Simulation summary

ordered AlP$_{0.4}$As$_{0.6}$ (I-4m2) / GFN1-xTB (tight binding) / mean atomic volume 21.5 Å^3/atom